Simulation summary

[r2SCAN meta-GGA] monoclinic Sc6Bi3As2Te (C2/m, #12): ε_2 at 3 eV excluding the intraband (Drude) term = 15, ε_2 at 5 eV excluding the intraband (Drude) term = 8.1
[r2SCAN meta-GGA] tetragonal LaPdAl5 intermetallic (P4/mmm, #123): ε_2 at 0.5 eV excluding the intraband (Drude) term = 24, ε_2 at 0.75 eV excluding the intraband (Drude) term = 24, ε_2 at 1 eV excluding the intraband (Drude) term = 26, ε_2 at 1.25 eV excluding the intraband (Drude) term = 25, ε_2 at 1.5 eV excluding the intraband (Drude) term = 20, ε_2 at 2 eV excluding the intraband (Drude) term = 22
[r2SCAN meta-GGA] monoclinic ordered NbGa0.5Al0.5 (P2_1/m, #11): ε_2 at 0.5 eV excluding the intraband (Drude) term = 51, ε_2 at 0.75 eV excluding the intraband (Drude) term = 44, ε_2 at 1 eV excluding the intraband (Drude) term = 34, ε_2 at 1.25 eV excluding the intraband (Drude) term = 30, ε_2 at 1.5 eV excluding the intraband (Drude) term = 26, ε_2 at 2 eV excluding the intraband (Drude) term = 20
[r2SCAN meta-GGA] Zr4Al11Si (Pmmm): ε_2 at 3 eV excluding the intraband (Drude) term = 18, ε_2 at 5 eV excluding the intraband (Drude) term = 13
[r2SCAN meta-GGA] Mg5Sn6 (C2/m): ε_2 at 3 eV excluding the intraband (Drude) term = 17, ε_2 at 5 eV excluding the intraband (Drude) term = 3.6
[r2SCAN meta-GGA] orthorhombic ordered Hf0.5Ti0.5Si2 (Amm2, #38): ε_2 at 0.5 eV excluding the intraband (Drude) term = 65, ε_2 at 0.75 eV excluding the intraband (Drude) term = 36, ε_2 at 1 eV excluding the intraband (Drude) term = 30, ε_2 at 1.25 eV excluding the intraband (Drude) term = 26, ε_2 at 1.5 eV excluding the intraband (Drude) term = 23, ε_2 at 2 eV excluding the intraband (Drude) term = 24
[r2SCAN+rVV10] rhombohedral Ca2NiGa intermetallic (R3m, #160): ε_2 at 0.5 eV excluding the intraband (Drude) term = 65, ε_2 at 0.75 eV excluding the intraband (Drude) term = 17, ε_2 at 1 eV excluding the intraband (Drude) term = 14, ε_2 at 1.25 eV excluding the intraband (Drude) term = 13, ε_2 at 1.5 eV excluding the intraband (Drude) term = 9.7, ε_2 at 2 eV excluding the intraband (Drude) term = 7.8
[r2SCAN meta-GGA] tetragonal FeIr8 intermetallic (I4/mmm, #139): ε_2 at 0.5 eV excluding the intraband (Drude) term = 251, ε_2 at 0.75 eV excluding the intraband (Drude) term = 142, ε_2 at 1 eV excluding the intraband (Drude) term = 88, ε_2 at 1.25 eV excluding the intraband (Drude) term = 63, ε_2 at 1.5 eV excluding the intraband (Drude) term = 52, ε_2 at 2 eV excluding the intraband (Drude) term = 39
[r2SCAN meta-GGA] tetragonal RuPd2In3 intermetallic (P4/mmm, #123): ε_2 at 3 eV excluding the intraband (Drude) term = 9.2, ε_2 at 5 eV excluding the intraband (Drude) term = 8.1
[r2SCAN meta-GGA] rhombohedral SrCu2In intermetallic (R-3m, #166): ε_2 at 0.5 eV excluding the intraband (Drude) term = 18, ε_2 at 0.75 eV excluding the intraband (Drude) term = 15, ε_2 at 1 eV excluding the intraband (Drude) term = 16, ε_2 at 1.25 eV excluding the intraband (Drude) term = 20, ε_2 at 1.5 eV excluding the intraband (Drude) term = 12, ε_2 at 2 eV excluding the intraband (Drude) term = 5.7
[r2SCAN+rVV10] hexagonal La2NiSb2 (lanthanum nickel antimonide) (P6_3/mmc, #194): ε_2 at 3 eV excluding the intraband (Drude) term = 10, ε_2 at 5 eV excluding the intraband (Drude) term = 9.8
[r2SCAN meta-GGA] hexagonal Zr6AlSn2 intermetallic (P-62m, #189): ε_2 at 0.5 eV excluding the intraband (Drude) term = 40, ε_2 at 0.75 eV excluding the intraband (Drude) term = 24, ε_2 at 1 eV excluding the intraband (Drude) term = 20, ε_2 at 1.25 eV excluding the intraband (Drude) term = 33, ε_2 at 1.5 eV excluding the intraband (Drude) term = 34, ε_2 at 2 eV excluding the intraband (Drude) term = 15
[r2SCAN meta-GGA] NaCl-type RhH: ε_2 at 0.5 eV excluding the intraband (Drude) term = 43, ε_2 at 0.75 eV excluding the intraband (Drude) term = 34, ε_2 at 1 eV excluding the intraband (Drude) term = 29, ε_2 at 1.25 eV excluding the intraband (Drude) term = 24, ε_2 at 1.5 eV excluding the intraband (Drude) term = 22, ε_2 at 2 eV excluding the intraband (Drude) term = 18
[r2SCAN meta-GGA] C15 ZrMo2: ε_2 at 0.5 eV excluding the intraband (Drude) term = 32, ε_2 at 0.75 eV excluding the intraband (Drude) term = 25, ε_2 at 1 eV excluding the intraband (Drude) term = 44, ε_2 at 1.25 eV excluding the intraband (Drude) term = 45, ε_2 at 1.5 eV excluding the intraband (Drude) term = 52, ε_2 at 2 eV excluding the intraband (Drude) term = 40
[r2SCAN meta-GGA] monoclinic La2RhSn3 intermetallic (Cm, #8): ε_2 at 3 eV excluding the intraband (Drude) term = 13, ε_2 at 5 eV excluding the intraband (Drude) term = 7.4
[r2SCAN meta-GGA] tetragonal Zr8Sn intermetallic (I4/mmm, #139): ε_2 at 0.5 eV excluding the intraband (Drude) term = 110, ε_2 at 0.75 eV excluding the intraband (Drude) term = 78, ε_2 at 1 eV excluding the intraband (Drude) term = 61, ε_2 at 1.25 eV excluding the intraband (Drude) term = 35, ε_2 at 1.5 eV excluding the intraband (Drude) term = 28, ε_2 at 2 eV excluding the intraband (Drude) term = 20
[r2SCAN meta-GGA] rhombohedral Sr2Pd6AlP (strontium palladium aluminum phosphide) (R-3m, #166): ε_2 at 3 eV excluding the intraband (Drude) term = 11, ε_2 at 5 eV excluding the intraband (Drude) term = 4.8
[r2SCAN meta-GGA] monoclinic Ca2Au8Sn intermetallic (C2/m, #12): ε_2 at 3 eV excluding the intraband (Drude) term = 7.5, ε_2 at 5 eV excluding the intraband (Drude) term = 5.3
[r2SCAN+rVV10] rhombohedral BaYSe2 (barium yttrium selenide) (R3m, #160): ε_2 at 0.5 eV excluding the intraband (Drude) term = 1.4, ε_2 at 0.75 eV excluding the intraband (Drude) term = 17, ε_2 at 1 eV excluding the intraband (Drude) term = 10, ε_2 at 1.25 eV excluding the intraband (Drude) term = 5.7, ε_2 at 1.5 eV excluding the intraband (Drude) term = 3.3, ε_2 at 2 eV excluding the intraband (Drude) term = 1.3
[r2SCAN meta-GGA] tetragonal La2Ag3Zn4Al intermetallic (P-4m2, #115): ε_2 at 0.5 eV excluding the intraband (Drude) term = 119, ε_2 at 0.75 eV excluding the intraband (Drude) term = 59, ε_2 at 1 eV excluding the intraband (Drude) term = 33, ε_2 at 1.25 eV excluding the intraband (Drude) term = 23, ε_2 at 1.5 eV excluding the intraband (Drude) term = 15, ε_2 at 2 eV excluding the intraband (Drude) term = 13
[r2SCAN meta-GGA] rhombohedral CaAg4Ga2 intermetallic (R-3m, #166): ε_2 at 0.5 eV excluding the intraband (Drude) term = 86, ε_2 at 0.75 eV excluding the intraband (Drude) term = 68, ε_2 at 1 eV excluding the intraband (Drude) term = 49, ε_2 at 1.25 eV excluding the intraband (Drude) term = 26, ε_2 at 1.5 eV excluding the intraband (Drude) term = 18, ε_2 at 2 eV excluding the intraband (Drude) term = 7.6
[r2SCAN meta-GGA] monoclinic La4Ni2Ag3 intermetallic (P2/m, #10): ε_2 at 0.5 eV excluding the intraband (Drude) term = 80, ε_2 at 0.75 eV excluding the intraband (Drude) term = 42, ε_2 at 1 eV excluding the intraband (Drude) term = 35, ε_2 at 1.25 eV excluding the intraband (Drude) term = 24, ε_2 at 1.5 eV excluding the intraband (Drude) term = 22, ε_2 at 2 eV excluding the intraband (Drude) term = 15
[r2SCAN meta-GGA] hexagonal Zr3Pd2PtGa3 intermetallic (P-6, #174): ε_2 at 0.5 eV excluding the intraband (Drude) term = 31, ε_2 at 0.75 eV excluding the intraband (Drude) term = 32, ε_2 at 1 eV excluding the intraband (Drude) term = 29, ε_2 at 1.25 eV excluding the intraband (Drude) term = 29, ε_2 at 1.5 eV excluding the intraband (Drude) term = 26, ε_2 at 2 eV excluding the intraband (Drude) term = 28
[r2SCAN meta-GGA] Pd2PtGe (P4/mmm): ε_2 at 3 eV excluding the intraband (Drude) term = 18, ε_2 at 5 eV excluding the intraband (Drude) term = 6.6
[r2SCAN meta-GGA] monoclinic BaMg9Au3 intermetallic (C2/m, #12): ε_2 at 0.5 eV excluding the intraband (Drude) term = 131, ε_2 at 0.75 eV excluding the intraband (Drude) term = 73, ε_2 at 1 eV excluding the intraband (Drude) term = 46, ε_2 at 1.25 eV excluding the intraband (Drude) term = 32, ε_2 at 1.5 eV excluding the intraband (Drude) term = 24, ε_2 at 2 eV excluding the intraband (Drude) term = 15
[r2SCAN meta-GGA] tetragonal ordered Cu3Ga0.25Al0.75 (P4/mmm, #123): ε_2 at 3 eV excluding the intraband (Drude) term = 11, ε_2 at 5 eV excluding the intraband (Drude) term = 7.2
[r2SCAN meta-GGA] tetragonal YAgGe2 (yttrium silver germanide) (P4/mmm, #123): ε_2 at 0.5 eV excluding the intraband (Drude) term = 81, ε_2 at 0.75 eV excluding the intraband (Drude) term = 85, ε_2 at 1 eV excluding the intraband (Drude) term = 46, ε_2 at 1.25 eV excluding the intraband (Drude) term = 30, ε_2 at 1.5 eV excluding the intraband (Drude) term = 23, ε_2 at 2 eV excluding the intraband (Drude) term = 17
[r2SCAN meta-GGA] Y3PdZn3Si2 (P-62m): ε_2 at 3 eV excluding the intraband (Drude) term = 15, ε_2 at 5 eV excluding the intraband (Drude) term = 8.7
[r2SCAN meta-GGA] cubic NbRuIrZn intermetallic (F-43m, #216): ε_2 at 3 eV excluding the intraband (Drude) term = 45, ε_2 at 5 eV excluding the intraband (Drude) term = 12
[r2SCAN meta-GGA] CaPdPt2Si2 (P-3m1): ε_2 at 3 eV excluding the intraband (Drude) term = 9.0, ε_2 at 5 eV excluding the intraband (Drude) term = 7.3
[r2SCAN meta-GGA] orthorhombic Mg2Ag4Ga5 intermetallic (Immm, #71): ε_2 at 0.5 eV excluding the intraband (Drude) term = 87, ε_2 at 0.75 eV excluding the intraband (Drude) term = 71, ε_2 at 1 eV excluding the intraband (Drude) term = 63, ε_2 at 1.25 eV excluding the intraband (Drude) term = 41, ε_2 at 1.5 eV excluding the intraband (Drude) term = 35, ε_2 at 2 eV excluding the intraband (Drude) term = 31
[r2SCAN meta-GGA] hexagonal Ti4AlCO2 (P6_3/mmc, #194): ε_2 at 0.5 eV excluding the intraband (Drude) term = 71, ε_2 at 0.75 eV excluding the intraband (Drude) term = 56, ε_2 at 1 eV excluding the intraband (Drude) term = 25, ε_2 at 1.25 eV excluding the intraband (Drude) term = 19, ε_2 at 1.5 eV excluding the intraband (Drude) term = 21, ε_2 at 2 eV excluding the intraband (Drude) term = 19